r²SCAN run on hexagonal hafnium [P63/mmc], La diffusion by exchange with a vacancy, substituting for Hf, as a complex with a vacant Hf site finished: magnetic moment of La at the transition state = 0.01 μB, relaxation volume ΔV_rel at the transition state = 0.6 Å^3, closest La-Hf contact in the saddle-point configuration = 3.11 angstrom